Simulation summary

Crystal, System, Method, Remark, (-1/-2) charge transition level above the Si VBM [eV]
interstitial O near the interface of HfO2 on Si(001), "0.7 Å into the Si from interface 1, the upper (001) face of Si against HfO2, bonded to 2 Si at charge 0, bonded to 1 Hf + 2 Si at charge -2", TASK, one site in one model; a metastable level in HSE06; not converged with the cell's size; the same calculation in HSE06 missed its lab check, 0.31